DFT results

crystal	space group	system	method	remark	result
gallium monoarsenide (GaAs)	F-43m, no. 216	ordered alloy formed by replacing 1 out of every 4 As atoms with P, electrically neutral P-43m cell of Ga4As3P, tensile test along [111], fully relaxed apart from the imposed strain	RPBE	-	true tensile stress (at 1% tensile strain) 1.18 GPa; true tensile stress (at 2.5% tensile strain) 2.88 GPa; true tensile stress (at 5% tensile strain) 5.40 GPa; true tensile stress (at 7.5% tensile strain) 7.51 GPa; true tensile stress (at 10% tensile strain) 9.09 GPa; true tensile stress (at 12.5% tensile strain) 10.0 GPa
elemental tantalum (Ta)	Im-3m, no. 229	tensile axis ∥ [111], all other σij = 0	DFT (r2SCAN)	the structure may change to another form before the highest stress; past the first instability in r2SCAN	true tensile stress (at 37.5% tensile strain) 30.3 GPa; true tensile stress (at 40% tensile strain) 30.0 GPa; true tensile stress (at 42.5% tensile strain) 28.4 GPa
copper (Cu)	Fm-3m, no. 225	relaxed [100] tensile loading at a fixed hydrostatic pressure of −2 GPa, stress and strain measured from equilibrium at that pressure	DFT-PBEsol	-	true tensile stress (at 1% tensile strain) 0.88 GPa; true tensile stress (at 2.5% tensile strain) 2.30 GPa; true tensile stress (at 5% tensile strain) 4.96 GPa; true tensile stress (at 7.5% tensile strain) 7.74 GPa; true tensile stress (at 10% tensile strain) 10.5 GPa
nickel monosilicide (NiSi)	Pnma, no. 62	MnP-type phase, cell edges b < a < c, uniaxial strain ⊥ (100), laterally clamped	RPBE	not well converged with the k-mesh, so an early peak may not be real	true tensile stress (at 1.2% tensile strain) 2.97 GPa; true tensile stress (at 3% tensile strain) 6.91 GPa; true tensile stress (at 6% tensile strain) 12.4 GPa; true tensile stress (at 9% tensile strain) 16.9 GPa; true tensile stress (at 12% tensile strain) 20.2 GPa; true tensile stress (at 15% tensile strain) 22.6 GPa
elemental silicon (Si)	Fd-3m, no. 227	pulled along [100] under a steady isostatic pressure of 8 GPa, otherwise free to deform, stress and strain zeroed after pressurization	RPBE	-	true tensile stress (at 1% tensile strain) 1.30 GPa; true tensile stress (at 2.5% tensile strain) 3.32 GPa; true tensile stress (at 5% tensile strain) 6.86 GPa; true tensile stress (at 7.5% tensile strain) 10.6 GPa; true tensile stress (at 10% tensile strain) 14.3 GPa; true tensile stress (at 12.5% tensile strain) 18.0 GPa
aluminium arsenide (AlAs)	F-43m, no. 216	tensile axis ∥ [100], all other σij = 0	DFT (r2SCAN)	-	true tensile stress (at 30% tensile strain) 25.7 GPa; true tensile stress (at 32.5% tensile strain) 26.2 GPa; true tensile stress (at 35% tensile strain) 26.3 GPa; true tensile stress (at 37.5% tensile strain) 25.7 GPa
platinum dialuminide (PtAl2)	Fm-3m, no. 225	CaF2-type, under uniaxial tensile stress along [110]	DFT (r2SCAN)	-	true tensile stress (at 1% tensile strain) 1.33 GPa; true tensile stress (at 2.5% tensile strain) 3.53 GPa; true tensile stress (at 5% tensile strain) 7.57 GPa; true tensile stress (at 7.5% tensile strain) 11.8 GPa; true tensile stress (at 10% tensile strain) 15.6 GPa; true tensile stress (at 12.5% tensile strain) 19.0 GPa
GaP	F-43m	in tension along [110], other stresses relaxed	DFT (r2SCAN)	-	true tensile stress (at 30% tensile strain) 17.4 GPa; true tensile stress (at 32.5% tensile strain) 17.1 GPa
AlN	P63mc	ordered alloy with S on 1 of 8 N sites, wurtzite structure, neutral Al8N7S cell of symmetry P3m1, in tension along [0001], other stresses relaxed	DFT-PBEsol	-	true tensile stress (at 1% tensile strain) 2.81 GPa; true tensile stress (at 2.5% tensile strain) 7.16 GPa; true tensile stress (at 5% tensile strain) 14.2 GPa; true tensile stress (at 7.5% tensile strain) 20.8 GPa; true tensile stress (at 10% tensile strain) 26.3 GPa; true tensile stress (at 12.5% tensile strain) 29.6 GPa
trisilicon tetranitride (Si3N4)	P63/m, no. 176	β-Si3N4 type, [10-10] tension, other stress components relaxed	RPBE	-	true tensile stress (at 15% tensile strain) 45.3 GPa; true tensile stress (at 17.5% tensile strain) 50.5 GPa; true tensile stress (at 20% tensile strain) 53.5 GPa; true tensile stress (at 21.2% tensile strain) 53.7 GPa
CoSi2	Fm-3m	fluorite-type structure, in tension along [221], other stresses relaxed	DFT-PBEsol	-	true tensile stress (at 1% tensile strain) 2.26 GPa; true tensile stress (at 2.5% tensile strain) 5.60 GPa; true tensile stress (at 5% tensile strain) 10.5 GPa; true tensile stress (at 7.5% tensile strain) 14.0 GPa; true tensile stress (at 8.8% tensile strain) 14.2 GPa; true tensile stress (at 10% tensile strain) 14.5 GPa
scandium trialuminide (Al3Sc)	Pm-3m, no. 221	L12-ordered, fully relaxed [100] tensile test	DFT (r2SCAN)	-	true tensile stress (at 1% tensile strain) 1.91 GPa; true tensile stress (at 2.5% tensile strain) 4.61 GPa; true tensile stress (at 5% tensile strain) 8.56 GPa; true tensile stress (at 7.5% tensile strain) 11.7 GPa; true tensile stress (at 10% tensile strain) 14.0 GPa; true tensile stress (at 12.5% tensile strain) 15.1 GPa